Simulation summary

orthorhombic SrTa2Si4O14 in Amm2; DFT (r2SCAN); net spin moment 0.00 Bohr magnetons per atom